Computed values

We ran GGA-PBEsol on half-Heusler VNiSb and found that its K<sub>0</sub> is 139 GPa.